Calculated properties

crystal; symmetry; case; theory; result
ScZr2Fe; -; (001) film, about 8 Å thick (on the ordered crystal's own axes), with Co for the outermost Fe; PBEsol; "mean nearest-neighbor separation 2.467 angstrom; distance between the outermost atomic planes 7.238 angstrom; substituent–host nearest-neighbor distance in the film 2.453 angstrom"
ZrV2SnSe8; C2; sheet, 2 layers; r2SCAN+D3(BJ); "mean nearest-neighbor separation 2.495 angstrom; distance between the outermost atomic planes 9.255 angstrom; average interlayer spacing 6.074 angstrom"
Pd7In; I4/mmm; (100) surface, 5.9 Å film; r2SCAN; "mean nearest-neighbor separation 2.753 angstrom; extent of the slab's atomic coordinates along the surface normal 4.094 angstrom; minimum atomic pair distance r_min 2.730 angstrom"
CaCo2Si2; -; (100) thin film, thickness of about 10 Å, with substitution of the outermost Co by Ni; PBEsol; "mean nearest-neighbor separation 2.372 angstrom; distance between the outermost atomic planes 7.896 angstrom; substituent–host nearest-neighbor distance in the film 2.205 angstrom"
Cs2AgCl; Cmcm; (001) surface, 9.8 Å film; r2SCAN; "mean nearest-neighbor separation 3.285 angstrom; extent of the slab's atomic coordinates along the surface normal 7.768 angstrom; minimum atomic pair distance r_min 2.875 angstrom"
trigonal SrInAlGe2 (11-20) surface; #156; d_slab = 6.5 Å; r2SCAN; "mean nearest-neighbor separation 2.712 angstrom; extent of the slab's atomic coordinates along the surface normal 5.120 angstrom; minimum atomic pair distance r_min 2.527 angstrom"
monoclinic RaS2 (010) surface; #15; d_slab = 9.6 Å; PBEsol; "mean nearest-neighbor separation 2.448 angstrom; extent of the slab's atomic coordinates along the surface normal 7.413 angstrom; minimum atomic pair distance r_min 2.081 angstrom"
CaO4Cl2; Ccce; sheet, 2 layers; HSE06+D3; "mean nearest-neighbor separation 1.681 angstrom; distance between the outermost atomic planes 10.79 angstrom; average interlayer spacing 6.526 angstrom"